CuLa8Zn2 in C2/m; r2SCAN meta-GGA; Re(ε) at 633 nm: -14; imaginary permittivity ε″ at 633 nm: 24
YPd4GaAl2 in R-3m; r2SCAN meta-GGA; Re(ε) at 633 nm: -13; imaginary permittivity ε″ at 633 nm: 10
AgAu2V in P4/mmm; r2SCAN meta-GGA; Re(ε) at 633 nm: -9.0; imaginary permittivity ε″ at 633 nm: 23
Ga6Ge5 in R-3c; r2SCAN meta-GGA; Re(ε) at 633 nm: 11; imaginary permittivity ε″ at 633 nm: 51
AgAs4Ni3Sr2 in P-4m2; r2SCAN meta-GGA; Re(ε) at 633 nm: -4.8; imaginary permittivity ε″ at 633 nm: 6.8
AgMg3Zn in Pmmn; r2SCAN meta-GGA; Re(ε) at 633 nm: -25; imaginary permittivity ε″ at 633 nm: 19
Ag3LaY in Cmcm; r2SCAN meta-GGA; Re(ε) at 633 nm: -8.0; imaginary permittivity ε″ at 633 nm: 11
AlCo2Mo in P4/mmm; r2SCAN meta-GGA; Re(ε) at 633 nm: 2.6; imaginary permittivity ε″ at 633 nm: 26
GaMg2Ni2 in C2/c; r2SCAN meta-GGA; Re(ε) at 633 nm: -6.6; imaginary permittivity ε″ at 633 nm: 18
Ga2Pd5Zr in I4/mmm; r2SCAN meta-GGA; Re(ε) at 633 nm: 14; imaginary permittivity ε″ at 633 nm: 24
Ti3CuAl2C in Fd-3m; r2SCAN meta-GGA; Re(ε) at 633 nm: 2.2; imaginary permittivity ε″ at 633 nm: 21
AgAu4Ca2Ge3 in P-4m2; r2SCAN meta-GGA; Re(ε) at 633 nm: -3.6; imaginary permittivity ε″ at 633 nm: 16
AsPTiZr in P-6m2; r2SCAN meta-GGA; Re(ε) at 633 nm: 3.2; imaginary permittivity ε″ at 633 nm: 22
BaMgSb2 in I4/mmm; r²SCAN+rVV10; Re(ε) at 633 nm: 5.5; imaginary permittivity ε″ at 633 nm: 2.8
Hf4ZnGa10Al in P4mm; r2SCAN meta-GGA; Re(ε) at 633 nm: 8.5; imaginary permittivity ε″ at 633 nm: 35
CuNi2Sc3Zn3 in P-62m; r2SCAN meta-GGA; Re(ε) at 633 nm: -0.50; imaginary permittivity ε″ at 633 nm: 19